Calculated properties

compound; space group; case; functional; E_form at the VBM (q = 0) [eV]; E_form at the VBM (q = -1) [eV]
CuBSeS; Cc; V_Cu center, optimal growth conditions for forming the defect; r2SCAN with HSE06 band edges; 0.51; 0.58